With r2SCAN+rVV10//rev-vdW-DF2, we obtain for the surface reaction Mo(CH3)Cl2_ads → MoCl2_ads + CH3_ads over Mo(110) (remark: the same calculation in rev-vdW-DF2 missed its lab check) an activation energy from the adsorbed reactant of 0.04 eV.
With r2SCAN+rVV10//rev-vdW-DF2, we obtain for BH3* → BH2* + H* on acac-precovered Ru(0001) (2.5 acac/nm²) (1.59 nm² cell, acac: acetylacetonate) (remark: the same calculation in rev-vdW-DF2 missed its lab check on clean surfaces' barriers; the top lies below the separated reactants or products) an activation energy from the adsorbed reactant of 0.44 eV and an activation energy of the reverse reaction from the separately adsorbed products of -0.08 eV.
With rev-vdW-DF2, we obtain for CH3CHCH2N(CH3)CH3(a) → CH3CHCH2(a) + N(CH3)2(a), θ-CuAl2(001), Al termination (remark: this method missed its lab check) an activation energy from the adsorbed reactant of 1.09 eV.
Calculations on H–I bond scission of HI* to H* + I* over the Al/Sc termination of Al3Sc(111) with optB88-vdW//rev-vdW-DF2 (remark: the same calculation in rev-vdW-DF2 missed its lab check; the saddle is mainly another motion than the bond's breaking) yield an activation energy from the adsorbed reactant of 0.11 eV and an E_TS − E(gas-phase reactant) of -0.45 eV.
With r2SCAN+rVV10//rev-vdW-DF2, we obtain for the reaction Mo(NH2)I* → Mo(NH)I* + H* on Mo/N-terminated β-Mo2N(001) (remark: the same calculation in rev-vdW-DF2 missed its lab check; the program warned about an electronic state) an activation energy from the adsorbed reactant of 1.29 eV.
Calculations on HCOOH(ads) → CHOH(ads) + O(ads) on the Rh(211) surface with r2SCAN+rVV10//rev-vdW-DF2 (remark: the same calculation in rev-vdW-DF2 missed its lab check; the slab's lower magnetic state isn't used) yield an activation energy from the adsorbed reactant of 0.94 eV and an E_TS − E(gas-phase reactant) of -0.26 eV.
With optB88-vdW//rev-vdW-DF2, we obtain for dissociation of adsorbed WBr3 into WBr2* and Br* on Si-terminated t-WSi2(112) (tetragonal) (remark: the same calculation in rev-vdW-DF2 missed its lab check) an activation energy from the adsorbed reactant of 0.18 eV.
Calculations on the dissociation of Al(N(CH3)2)2F* into Al(N(CH3)2)2* and F* on Al/Ir-terminated IrAl(110) with r2SCAN+rVV10//rev-vdW-DF2 (remark: the same calculation in rev-vdW-DF2 missed its lab check) yield an activation energy from the adsorbed reactant of 1.16 eV and an E_TS − E(gas-phase reactant) of -2.05 eV.
Calculations on Al(C2H5)2F* → Al(C2H5)2* + F* on Al/Ni-terminated NiAl(110) with r2SCAN+rVV10//rev-vdW-DF2 (remark: the same calculation in rev-vdW-DF2 missed its lab check; the top lies below the separated reactants or products) yield an activation energy from the adsorbed reactant of 0.56 eV and an E_TS − E(gas-phase reactant) of -1.12 eV.
Calculations on the elementary step COOH* + * → CO* + OH* on Si-terminated CoSi2(111) with rev-vdW-DF2 (remark: this method missed its lab check) yield an activation energy from the adsorbed reactant of 0.73 eV.
With rev-vdW-DF2, we obtain for the elementary step C2H4* → CH2CH* + H* on the Ni-terminated (100) surface of δ-Ni2Si (axes b < a < c) (remark: this method missed its lab check) an activation energy from the adsorbed reactant of 0.93 eV and an E_TS − E(gas-phase reactant) of -0.43 eV.
With optB88-vdW//rev-vdW-DF2, we obtain for the dissociation step *CH2C(CH)CH2 → *CH2CCH2 + *CH on the (110) facet of RhAl terminated by both Al and Rh (remark: the same calculation in rev-vdW-DF2 missed its lab check; the saddle has no imaginary mode on a rigid slab) an activation energy from the adsorbed reactant of 0.87 eV.
With r2SCAN+rVV10//rev-vdW-DF2, we obtain for the reaction Ta(N(CH3)2)N* → TaN* + N(CH3)2* on N-terminated ε-TaN(10-11) (remark: the same calculation in rev-vdW-DF2 missed its lab check; may include the slab's own magnetism) an activation energy from the adsorbed reactant of 0.65 eV.
With rev-vdW-DF2, we obtain for the reaction POF3* → PF3* + O* on Ir(111) precovered with 2.9 PF3 per nm² (1.03 nm² cell) (remark: this method missed its lab check on clean surfaces' barriers) an activation energy from the adsorbed reactant of 0.05 eV, an activation energy of the reverse reaction from the separately adsorbed products of 0.73 eV and a ΔE_a,app (covered − clean), with gas-phase reference states of -0.07 eV.
With RPBE//rev-vdW-DF2, we obtain for the reaction CpH* → (Cp)* + H* on Si-terminated tetragonal MoSi2(112) an activation energy from the adsorbed reactant of 1.09 eV and an E_TS − E(gas-phase reactant) of 0.24 eV.
Calculations on SiI3OC(CH3)(CHC(CH3)(O))* → acac* + SiI3* on the Si-terminated NiSi2(111) surface (acac: acetylacetonate) with rev-vdW-DF2 (remark: this method missed its lab check; a lower, chelated state may have been missed; only an estimate, as no saddle converged) yield an activation energy from the adsorbed reactant of 0.69 eV.
With RPBE//rev-vdW-DF2, we obtain for the reaction Ti(N(CH3)2)2(Cp)* → Ti(N(CH3)2)2* + (Cp)* on Si-terminated TiSi(210) (axes b < c < a) (remark: the saddle has no imaginary mode on a rigid slab; the surface itself rearranges; DFT didn't follow the whole path) an activation energy from the adsorbed reactant of 0.59 eV.
With r2SCAN+rVV10//rev-vdW-DF2, we obtain for the reaction Co(CH3C(O)CHC(CH2)O)(acac)* → Co(acac)* + CH3C(O)CHC(CH2)O* on Al/Co-terminated CoAl(110) (acac: acetylacetonate) (remark: the same calculation in rev-vdW-DF2 missed its lab check; the program warned about an electronic state; the energy of spin polarization is rev-vdW-DF2's; may be too high, as its change with spin is borrowed; the barrier may be far too high, as the path may not begin at the reactant's lowest pose; DFT didn't follow the whole path; the slab's lower magnetic state isn't used) an activation energy from the adsorbed reactant of 1.10 eV.
Calculations on the reaction AlH(CH3)2I* → AlH(CH3)2* + I* on Al-terminated Al3Ta(110) with r2SCAN+rVV10//rev-vdW-DF2 (remark: the same calculation in rev-vdW-DF2 missed its lab check; the barrier may be too low, as DFT didn't follow the whole path) yield an activation energy from the adsorbed reactant of 0.30 eV.
With rev-vdW-DF2, we obtain for *SiBr2I2 → *SiBr2I + *I on NbSi2(10-12) (Si-terminated) (remark: this method missed its lab check) an activation energy from the adsorbed reactant of 0.00 eV and an E_TS − E(gas-phase reactant) of -0.78 eV.
Calculations on Ti(NH)F2* → TiNF2* + H* on N/Ti-terminated TiN(100) with optB88-vdW//rev-vdW-DF2 (remark: the same calculation in rev-vdW-DF2 missed its lab check) yield an activation energy from the adsorbed reactant of 1.24 eV.
With optB88-vdW//rev-vdW-DF2, we obtain for the reaction TiCpCl2* → TiCpCl* + Cl* on Si-terminated C49-TiSi2(021) (axes a < c < b) (remark: the same calculation in rev-vdW-DF2 missed its lab check; the surface itself rearranges; a much lower path may exist) an activation energy from the adsorbed reactant of 1.13 eV.
With optB88-vdW//rev-vdW-DF2, we obtain for the reaction HCl* → Cl* + H* on Ni/Si-terminated NiSi(111) precovered with 3.5 Cl per nm² (periodic surface cell of 1.16 square nanometres) (remark: the same calculation in rev-vdW-DF2 missed its lab check on clean surfaces' barriers) an activation energy from the adsorbed reactant of 0.36 eV, an E_TS − E(gas-phase reactant) of 0.04 eV and a ΔE_a,app (covered − clean), with gas-phase reference states of 0.25 eV.
Calculations on the cleavage of surface-bound SiCl into adsorbed Cl and Si atoms on the Co/Si-terminated (100) facet of CoSi with optB88-vdW//rev-vdW-DF2 (remark: the same calculation in rev-vdW-DF2 missed its lab check) yield an activation energy from the adsorbed reactant of 0.09 eV.